First-principles data

underdense amorphous InGaZnO4 of density 5.53 g/cm³, O atom (bonded to 1 In, 1 Ga and 1 Zn; 3.98 Å from the defect) at interstitial H (charge +1; as a hydroxyl; nearest metals In at 2.7 Å, In at 2.7 Å, Ga at 2.9 Å, In at 3.6 Å and Ga at 4.0 Å)
functional: r2SCAN
remark: not checked against measurements; a learned potential made the glass; without the cell's charged background, about 0.2 eV higher per unit of positive charge; with the core hole its sign may differ
O 1s binding energy shift in the initial-state approximation, relative to the O mean in the pristine film: -0.40 eV
change in the atom's initial-state O 1s binding energy on introducing the defect: -0.07 eV